Simulation summary

Q: What does r²SCAN+rVV10 give for ferroelectric Pca21-phase HfO2 with uncompensated V_O (1.56% of O sites) ((001) film at +2% biaxial strain, Hf32O63 cell, uniform polarization reversal with oxygen crossing the cation planes, through Pbcm) (remark: not checked against measurements)?
A: The energy barrier to polarisation reversal, ΔE_b is 156.8 meV per formula unit, the energy difference between the reversed and initial states at fixed dopant positions is -0.1 meV per formula unit and the ferroelectric polarization P_s along c, half of the total reversal 2P_s is 69.7 μC/cm².

Task: estimate the r2SCAN result for a complex of an interstitial hydrogen atom and an interstitial hydrogen atom (H(i)–H(i)) in diamond cubic Si (Fd-3m, No. 227) (charge state 0) (remark: such values missed their lab check; one k-point can split like atoms by about 0.3 eV; the frozen core may make Si's shifts 10 to 20% too large).
Answer: mean initial-state Si 2p binding energy shift of 4 atoms at 2.4 Å from the defect centre, relative to the pristine crystal 0.07 eV, Si 2p BE(defective) − BE(pristine), initial state only, 4-atom mean for the lower-valued of 2 kinds of site at 2.7 Å from the defect centre -0.01 eV, Si 2p BE(defective) − BE(pristine), initial state only, 2-atom mean for the higher-valued of 2 kinds of site at 2.7 Å from the defect centre 0.06 eV, mean initial-state Si 2p binding energy shift of 4 atoms at 4.5 Å from the defect centre, relative to the pristine crystal 0.01 eV and mean initial-state Si 2p binding energy shift of 2 atoms at 4.7 Å from the defect centre, relative to the pristine crystal -0.05 eV

Task: estimate the HSE06 on r²SCAN geometries result for a Ga atom (with a share of the trapped electrons; neighbours O at 1.86, 1.88 and 1.93 Å; nearest metal Ga at 2.45 Å; 1.53 Å from the defect) at an O vacancy (charge 0; the missing O was bonded to 3 Ga; nearest metals Ga at 1.5 Å, Ga at 1.9 Å, Ga at 2.5 Å, Ga at 3.1 Å and Ga at 3.5 Å) in amorphous gallium-zinc oxide (5:1 Ga:Zn) (remark: such values missed their lab check; a learned potential made the glass; the sign means little, as η is near 1).
Answer: ⁷¹Ga QCC (C_Q) 17.8 MHz and EFG tensor asymmetry 0.92

Task: estimate the LAK on r²SCAN geometries result for an In atom (bonded to 6 O; 2.85 Å from the defect) at an O vacancy holding two H (charge 0; as two H on metals; the missing O was bonded to 2 In, 1 Ga and 1 Zn; nearest metals Ga at 1.7 Å, Zn at 2.1 Å, In at 2.5 Å, In at 2.8 Å and Ga at 2.9 Å) in low-density a-InGaZnO4 model with ρ = 5.53 g·cm⁻³ (remark: such values missed their lab check, which had only other elements; a learned potential made the glass).
Answer: C_Q(¹¹⁵In) 149 MHz

Q: What does r²SCAN-D4//PBE0-D3(BJ) give for the gas-phase reaction InH2F → InH + HF (remark: not checked against measurements)?
A: The ΔH_rxn at 298 K is 95.8 kJ mol⁻¹.

Q: What does PBEsol + Boltzmann transport with a constant mean free path give for Mg2Ir5BeB2 (P4/mbm, No. 127) (at the r2SCAN equilibrium geometry) (remark: not checked against measurements)?
A: The three-axis-averaged transverse orbital Δρ/ρ(0) at Bℓ = 100 T nm (ℓ the mean free path) is 5.2 %, the three-axis-averaged transverse orbital Δρ/ρ(0) at Bℓ = 1000 T nm (ℓ the mean free path) is 100 %, the orbital Δρ_∥/ρ_0 averaged over three axes at Bℓ = 100 T·nm is 4.3 % and the orbital Δρ_∥/ρ_0 averaged over three axes at Bℓ = 1000 T·nm is 60 %.

Q: What does PBEsol give for Ge-substituted ZrO2 (monoclinic, P21/c) with a Ge cation fraction of 6.25% (polar-phase (001) in-plane lattice, ε_∥ = -1%, this phase in its lowest-energy epitaxial orientation, single quasirandom Zr30Ge2O64 supercell) (remark: not checked against measurements)?
A: The average low-frequency dielectric constant at constant strain is 20.4, the clamped out-of-plane static dielectric constant with the long axis normal to the film and the 2-fold axis in-plane is 17.0, the tr(ε_∞)/3 is 5.31, the lowest principal clamped static permittivity ε^S is 16.9, the middle eigenvalue of the static dielectric tensor at fixed strain is 21.8 and the greatest principal value of the static relative permittivity tensor at zero strain change is 22.5.

Q: What does r2SCAN give for an In atom (bonded to 5 O; 3.87 Å from the defect) (the lower in coupling of 2 such) at an O vacancy (charge 0; the missing O was bonded to 1 In and 2 Ga; nearest metals Ga at 1.4 Å, In at 1.9 Å, Ga at 2.0 Å, In at 3.5 Å and In at 3.6 Å) in amorphous In-Ga-Zn oxide (In:Ga:Zn = 4:1:1) (remark: such values missed their lab check, which had only other elements; a learned potential made the glass)?
A: The C_Q(¹¹⁵In) is -158 MHz and the EFG tensor asymmetry is 0.28.